Calculated properties

According to TASK, an O vacancy near the SiO2/Si3N4 interface (1.4 Å deep in the a-SiO2 layer measured from interface 2, bonded to 2 Si) (remark: one site in one model; a metastable level in HSE06; the same calculation in HSE06 missed its lab check) has a transition level above valence band of amorphous Si3N4 (+2/+1) of 0.18 eV.

According to transition-state theory on PBEsol with r2SCAN+rVV10's prefactor, a single Ti adatom on the Mo(110) surface (remark: the same calculation in r2SCAN+rVV10 missed its lab check on barriers) has a rate per path of hopping in the easiest direction (25 °C) of 1.5e+07 s⁻¹, a rate per path of hopping in the easiest direction (100 °C) of 1.8e+08 s⁻¹, a rate per path of hopping in the easiest direction (250 °C) of 2.9e+09 s⁻¹ and a rate per path of hopping in the easiest direction (400 °C) of 1.4e+10 s⁻¹.